Calculated properties

ZrO2:(In,Ta) in the polar Pca2₁ phase, on 12.5% and 12.5% of cation sites respectively, stress-free, one quasi-random Zr24In4Ta4O64 cell, uniform polarization reversal with the polar and spacer layers swapping roles by HSE06 on r2SCAN+rVV10 geometries (remark: another path to the same state is lower) -> computed VBM–CBM gap (at the transition state) 5.58 eV
Sn-doped t-Hf0.5Zr0.5O2 (P42/nmc, 37.5% Sn on cation sites), stress-free, one quasi-random Sn12Hf10Zr10O64 cell by HSE06 on r2SCAN+rVV10 geometries (remark: not checked against measurements) -> computed VBM–CBM gap (counting any defect levels) 4.89 eV
an α-In2Se3-type monolayer of Ga2S3, at +4% biaxial strain, relaxed from a polar start, fourfold metal below and sixfold above by HSE06 on r2SCAN+rVV10 geometries (remark: not checked against measurements) -> computed VBM–CBM gap 2.35 eV
Y:Hf0.5Zr0.5O2, monoclinic P21/c, with Y on 6.25% of cation sites, compensating V_O on 1.56% and uncompensated V_O on 3.12% of O sites, stress-free, one quasi-random Hf15Zr15Y2O61 cell by DFT-HSE06 (remark: not checked against measurements; only r2SCAN+rVV10 found the lowest electronic state) -> computed VBM–CBM gap (counting any defect levels) 1.33 eV
rutile TiO2 with 1 Zr for Ti in 8 formula units, (001) film at +2% biaxial strain, space group C2 by r2SCAN+rVV10 (remark: not checked against measurements) -> computed VBM–CBM gap 2.44 eV
monoclinic P21/c ZrO2 with 3.12% cation-site Sr doping and 1.56% of O sites vacant for charge compensation, clamped to the polar phase's (001) plane at -3% biaxial strain, in its own lowest orientation, one quasi-random Zr31SrO63 cell by HSE06 on r2SCAN+rVV10 geometries (remark: not checked against measurements) -> computed VBM–CBM gap (counting any defect levels) 5.31 eV
Ga0.75Sc0.25N:B (4.17 cat%), layered hexagonal structure with the layers fixed flat, stress-free, one quasi-random Ga34Sc12B2N48 cell by HSE06 on r2SCAN+rVV10 geometries (remark: this method missed its lab check) -> computed VBM–CBM gap (counting any defect levels) 2.81 eV
single GeSe sheet adopting the SnS crystal structure, at -2% biaxial strain, relaxed from a polar start by DFT (LDA) (remark: not checked against measurements) -> computed VBM–CBM gap 0.47 eV
zinc- and silicon-codoped wurtzite AlN, with 8.33% and 8.33% of cation sites occupied, respectively, (0001) film at -3% biaxial strain, one quasi-random Al40Zn4Si4N48 cell, lowest unconstrained path found for polarization reversal in 48 formula units by HSE06 on r2SCAN+rVV10 geometries -> computed VBM–CBM gap (at the transition state) 4.52 eV
layered hexagonal AlN, held flat, clamped to the wurtzite phase's (0001) plane at +3% biaxial strain by HSE06 on r2SCAN+rVV10 geometries (remark: this method missed its lab check) -> computed VBM–CBM gap 4.88 eV
polar orthorhombic (Pca21) ZrO2 with Ba on 3.12% of the cation sites and compensating vacancies on 1.56% of the O sites, (111) film at +2% biaxial strain, one quasi-random Zr31BaO63 cell by DFT (LDA) (remark: not checked against measurements) -> computed VBM–CBM gap (counting any defect levels) 3.69 eV
GaN:Lu (8.33 cat%), layered hexagonal structure with the layers fixed flat, clamped to the wurtzite phase's (0001) plane at -2% biaxial strain, one quasi-random Ga44Lu4N48 cell by DFT-r2SCAN (remark: the same calculation in HSE06 missed its lab check) -> computed VBM–CBM gap (counting any defect levels) 2.07 eV